Computed values

| crystal | space group | case | theory | remark | resistivity at 300 K [μΩ cm] |
|---|---|---|---|---|---|
| ScHf₃N₂S₂ | P3m1 | - | r2SCAN | - | 39.9 |
| TaHfC₂ | R3m | - | PBEsol | - | 46.1 |
| YZrAl | P4/nmm | - | PBEsol | - | 84.0 |
| MoP | P-6m2 | +0.75% shear strain between [11-20] and [1-100] | PBEsol | - | 10.2 |
| CaCu₂Si | R3̄m | - | r2SCAN | - | 17.2 |
| Rh₂ZnMg | P4/mmm | - | r2SCAN | - | 5.9 |
| SrLaNi4 | F-43m | - | PBEsol | - | 46.5 |
| TaAu | P4/nmm | 4 + 4 superlattice | PBEsol | - | 25.4 |
| TiAg | P6̄m2 | 3:3 superlattice | r2SCAN | - | 70.9 |
| SrRuNiSi₂ | I4̄m2 | - | r2SCAN | - | 20.8 |
| SrPdAl3 | I4mm | - | PBEsol | - | 14.0 |
| Mg₃Sc₃Pt₂ | P6̄2m | - | PBEsol | - | 36.8 |
| Hf₂BSe | R3m | - | PBEsol | - | 32.0 |
| Y₃Ru₂Au | P4/mmm | - | PBEsol | - | 11.0 |
| Y₃Al | Pm3̄m | - | r2SCAN | - | 63.3 |
| TaTiVN3 | P-6 | - | r2SCAN | - | 32.8 |
| CaMgZn₂Al | I4̄m2 | - | PBEsol | - | 10.3 |
| ZrNbWN₃ | P3̄m1 | - | PBEsol | - | 59.6 |
| TiPtRu₂ | P4/mmm | cell parameters taken from TiPtNi₂ | PBEsol | - | 10.4 |
| Mo4Pt3Cu | Cmm2 | - | PBEsol | - | 29.5 |
| VRh₂Pt | Ama2 | - | r2SCAN | - | 31.3 |
| Nb₂CN | Pmma | - | PBEsol | - | 22.0 |
| ScTiN₂ | R3̄m | - | r2SCAN | - | 15.1 |
| Ga4N3As | P3m1 | +3% biaxial strain in the (10-10) plane | r2SCAN | - | 30.2 |
| Ti₃AgN | P6₃/mmc | - | r2SCAN | - | 86.7 |
| SrScZn₂Ga₂ | P3̄m1 | - | r2SCAN | - | 26.1 |
| BaCaZn₂Ag₂ | P3̄m1 | - | PBEsol | - | 32.5 |
| CaHfIr₂Al | I4̄m2 | - | PBEsol | - | 24.7 |
| Hf₂TiC₃ | I4/mmm | - | r2SCAN | - | 21.2 |
| Ti4GeSi | I422 | - | r2SCAN | - | 28.5 |
| VNb₂N₃ | Cm | - | PBEsol | doubtful | 30.1 |
| Hf₃TaAl₂C₂ | P3m1 | - | PBEsol | - | 23.5 |